## magnesium cadmium oxide Mg5Cd2O7 (C2/m, monoclinic), neutral missing O atom (V_O) (site 3 of 4), 42-atom cell, chemical potentials of the pure elements
AM05 results
remark: doubtful: it includes the strain energy of another functional's geometry
energy of formation: 5.35 eV